First-principles data

CsYbS2 (space group R-3m), (11-20) surface, 7.9 Å film
functional: SCAN+rVV10
remark: 4f levels left out
calculated smallest direct gap: 2.831 eV

Cu$_{2}$ZnSnSe$_{2}$Te$_{2}$ (space group Fmm2), neutral missing Se atom, 32-atom cell, from the pure elements
functional: LDA
remark: doubtful: it includes the strain energy of another functional's geometry
energy of formation: 2.01 eV